First-principles data

Q: What does scalar-relativistic Hartree-Fock give for an isolated pair of neutral Mo and W atoms (lowest electronic state found, relative to the separate atoms) (remark: not checked against measurements; lacks spin-orbit coupling, which matters here)?
A: The pair potential V(r) at r = 1.8 Å is 5.139 eV and the pair potential V(r) at r = 2 Å is 2.554 eV.

Task: estimate the scalar-relativistic PBE0 result for a single gas-phase pair of neutral Be and Tl atoms (lowest electronic state found, relative to the separate atoms) (remark: not checked against measurements).
Answer: pair potential V(r) at r = 0.45 Å 739.9 eV, pair potential V(r) at r = 0.5 Å 549.5 eV and pair potential V(r) at r = 0.6 Å 323.0 eV